First-principles data

Formula	Space group	Functional	Result
InGa3SbAs3	No. 38	SevenNet-0 (machine-learned potential)	polycrystalline shear modulus in the Voigt-Reuss-Hill approximation 20.06 GPa; Young's modulus E in the Hill approximation 52.78 GPa; ν (Hill average) 0.316; empirically predicted hardness H_V 3.029 GPa; longitudinal wave velocity of the polycrystalline aggregate 3.782 km s⁻¹; aggregate shear-wave velocity V_S 1.963 km s⁻¹
TaMoSi	No. 69	PET-OMAD-S (machine-learned potential)	polycrystalline shear modulus in the Voigt-Reuss-Hill approximation 105.0 GPa; Young's modulus E in the Hill approximation 270.5 GPa; ν (Hill average) 0.289; longitudinal wave velocity of the polycrystalline aggregate 5.600 km s⁻¹; aggregate shear-wave velocity V_S 3.053 km s⁻¹; Debye temperature derived from elastic moduli 411.1 K
Pb4CdSTe4	No. 160	PET-OMat-S (machine-learned potential)	polycrystalline shear modulus in the Voigt-Reuss-Hill approximation 7.32 GPa; Young's modulus E in the Hill approximation 20.64 GPa; elastic stiffness c11 49.52 GPa; elastic stiffness c12 37.76 GPa; elastic stiffness c13 29.27 GPa; elastic stiffness c33 50.46 GPa
SrMg3SnN4	No. 8	DFT-PBEsol	polycrystalline shear modulus in the Voigt-Reuss-Hill approximation 48.00 GPa; Young's modulus E in the Hill approximation 124.3 GPa; ν (Hill average) 0.294; longitudinal wave velocity of the polycrystalline aggregate 6.120 km s⁻¹; aggregate shear-wave velocity V_S 3.303 km s⁻¹